Crystal	Space group	Method	Result
Os2HfAl	Fm-3m	r²SCAN	density 15.81 g/cm³; energy above competing phases 65 meV/atom; cohesive energy 7.11 eV/atom; states at Fermi level 0.80 per eV per atom
CsMg2Si2	I4/mmm	r²SCAN	magnetic moment 0.00 μB/atom
OsRe₂S₄Cl₂	C2/m, no. 12	PBE	calculated band gap 1.52 eV
Y₂RuRhGa₂	Pmn2₁, no. 31	PBE	formation energy -0.72 eV/atom